DFT results

| crystal | space group | case | method | remark | result |
|---|---|---|---|---|---|
| Pd₂Au | Immm | +6.75% shear strain between [100] and [010] | PBEsol | - | mean distance to the closest neighbouring atom 2.715 angstrom; shortest Au nearest-neighbour distance 2.725 angstrom; maximum first-shell bond length around gold 2.858 angstrom |
| half-Heusler TiCoAs | F4̄3m | +3% shear strain between [001] and [110] | PBEsol | - | mean distance to the closest neighbouring atom 2.371 angstrom; shortest Ti nearest-neighbour distance 2.367 angstrom; maximum first-shell bond length around titanium 2.429 angstrom |
| Heusler TiFe2Sn | Fm-3m | +3.38% shear strain between [001] and [110] | PBE | - | mean distance to the closest neighbouring atom 2.566 angstrom; shortest Fe nearest-neighbour distance 2.561 angstrom; maximum first-shell bond length around iron 2.665 angstrom |
| HfVO₄ | P4̄m2 | - | PBE | doubtful | mean distance to the closest neighbouring atom 1.996 angstrom |
| Ti4CN3 | Pmmm | -3% biaxial strain in the (010) plane, other dimensions held | LDA | - | mean distance to the closest neighbouring atom 2.037 angstrom; shortest C nearest-neighbour distance 2.036 angstrom; maximum first-shell bond length around carbon 2.093 angstrom |
| Y₃Sc₂InN₆ | Pm | +5.4% shear strain between [100] and [010] | PBEsol | - | mean distance to the closest neighbouring atom 2.272 angstrom; shortest Sc nearest-neighbour distance 2.229 angstrom; maximum first-shell bond length around scandium 2.385 angstrom |
| NbW₂MoSe₈ | Pmm2 | -2.25% biaxial strain in the (010) plane, other dimensions held | PBE+D3(BJ) | - | mean distance to the closest neighbouring atom 2.526 angstrom; shortest Mo nearest-neighbour distance 2.521 angstrom; maximum first-shell bond length around molybdenum 2.524 angstrom |
| Ga₂SeS | - | two-dimensional crystal | PBEsol | - | mean distance to the closest neighbouring atom 2.394 angstrom; out-of-plane distance between the outermost atoms 4.696 angstrom; lattice parameter a 3.653 angstrom; ⟨dNN⟩ (Ga site, 4-fold coordination) 2.404 angstrom |
| WMo₂ | P3̄m1 | +3.6% biaxial strain in the (0001) plane, other dimensions held | r2SCAN | - | mean distance to the closest neighbouring atom 2.737 angstrom; shortest Mo nearest-neighbour distance 2.737 angstrom; maximum first-shell bond length around molybdenum 2.827 angstrom |
| CuFe₄AlSe₈ | F4̄3m | on the lattice of CuCo4AlSe8 | PBE | - | mean distance to the closest neighbouring atom 2.392 angstrom; ⟨dNN⟩ (Fe site, 6-fold coordination) 2.421 angstrom |
| ScTaO₄ | P2₁ | on the lattice of YTaO4 | PBEsol | - | mean distance to the closest neighbouring atom 2.032 angstrom; ⟨dNN⟩ (Sc site, 7-fold coordination) 2.231 angstrom |
| SnSeTe | P3m1 | on the lattice of PtSeTe | PBE+D3(BJ) | - | mean distance to the closest neighbouring atom 2.731 angstrom; ⟨dNN⟩ (Sn site, 6-fold coordination) 2.751 angstrom |